Calculated properties

Calculations on a Zn atom (bonded to 4 O; 3.88 Å from the defect) at an O vacancy (charge 0; the missing O was bonded to 3 Ga; nearest metals Ga at 1.6 Å, Ga at 1.7 Å, Zn at 3.4 Å, Zn at 3.4 Å and Ga at 3.5 Å) in amorphous Ga-Zn oxide (Ga:Zn = 2:1) with LAK on r2SCAN geometries (remark: such values missed their lab check; a learned potential made the glass; includes a lasting rearrangement of the glass) yield a C_Q(⁶⁷Zn) of 20.1 MHz.
Calculations on thermal ALD of NiSi on Ni/Si-terminated NiSi(010) (axes b < a < c) from Ni(acac)2, then SiH4 (doses: 10 Pa for 2 s then 100 Pa for 10 s, with 5 s purges, acac: acetylacetonate) with a mean-field microkinetic model on rev-vdW-DF2 (worse than guessing on published processes) (remark: this model missed its lab check; the precursor already loosens a ligand as it lands; the model has no sink for the precursor's carbon, so any that stays limits growth; saturation is unsure, as dense layers rebuild the surface; no growth of NiSi, with solid SiC favoured; that may be false, as this functional puts deposition too far uphill) yield a net Ni growth per cycle at 200 °C of 0.00 atoms/nm², a net Si growth per cycle at 200 °C of 0.00 atoms/nm², a net Ni growth per cycle at 300 °C of 0.00 atoms/nm² and a net Si growth per cycle at 300 °C of 0.00 atoms/nm².